Simulation summary

| compound | space group | system | theory | remark | result |
|---|---|---|---|---|---|
| Ni8Zn3Hg3Ge2 | Amm2, No. 38 | - | r2SCAN | - | electronic DOS in a window of about ±0.4 eV centered on the Fermi energy 0.546 states/eV per atom |
| YSc2InN4 | C2/m, No. 12 | neutral N vacancy (VN) (next to 1 In, 3 Sc and 2 Y), 32-atom cell, from the pure elements | optB88-vdW | doubtful: it includes the strain energy of another functional's geometry | ΔEf 3.60 eV |
| Ca5Ag4Zn (101) | P4/mmm, No. 123 | 3.6 Å film | BEEF-vdW | - | theoretical electronic band gap 0.00 eV |
| MgLa2Ir3Ge4 | P-4m2 | - | rev-vdW-DF2 | - | electronic DOS in a window of about ±0.4 eV centered on the Fermi energy 0.581 states/eV per atom |